At the GGA-PBEsol level, willemite-II Si3N4 [I-43d] shows an energy relative to the P63/m structure of 83.98 meV/atom.